Simulation summary

* SnP2O7 [Pa-3]: r2SCAN meta-GGA bulk modulus 117 GPa
* Y4GaAsSe2 [P2/m]: r2SCAN meta-GGA plasma frequency 2.38 eV, rms Fermi velocity 5.22 ×10⁵ m/s, resistivity times mean free path 47.2 ×10⁻¹⁶ Ω m², lowest plasma frequency 2.23 eV, highest plasma frequency 2.52 eV, resistivity times mean free path along best axis 41.7 ×10⁻¹⁶ Ω m²
* La4In [P2_1/c]: r2SCAN meta-GGA formation energy -0.26 eV per atom
* Sc6O5N [C2/m]: r2SCAN meta-GGA reflectance (450 nm) 75 %, reflectance (550 nm) 85 %, reflectance (633 nm) 89 %, reflectance (650 nm) 89 %